With PBEsol, Reuss's bound at 300 K, we obtain for zinc-blende gallium phosphide in F-43m a Reuss-averaged bulk modulus at room temperature (PBEsol) of 83 GPa. Measurements on GaP (F-43m) find a bulk modulus of 88.2 GPa (zincblende, ultrasonic).
With r2SCAN, for one domain at 0 K, we obtain for cesium tetrafluoroaluminate in P-62m an absolute value of the piezoelectric charge constant d33 along the c axis of 0.0 pC/N.
Calculations on SnICl in Pmn21 with r2SCAN+rVV10 (remark: without LO-TO splitting) yield a highest optical phonon frequency at Γ of 241 cm-1.
With r2SCAN, we obtain for ZnCrO4 in Cmcm an E_f of -1.77 eV atom⁻¹.
With r2SCAN+rVV10, we obtain for Zn2AlAsSe2 in Imm2 a total (electronic + ionic) dielectric constant used for polaron modeling of 9.8.
With r2SCAN, we obtain for YCaSi4 in P6/mmm a magnetic moment per atom of 0.00 μB per atom.
Calculations on SnZn5La2 in Cmcm with r2SCAN+rVV10 yield a magnetic moment per atom of 0.00 μB per atom.
Calculations on rock-salt yttrium monosulfide with r2SCAN yield an E_f of -2.27 eV atom⁻¹.